First-principles data

[DFT-LDA] BeNaAgSiSe₄ [I4̄] (remark: doubtful: the cell and its end members may not have kept one structure): mixing enthalpy with respect to I4̄ BeAg₂SiSe₄ and I4̄ BeNa₂SiSe₄ = 28.29 meV/atom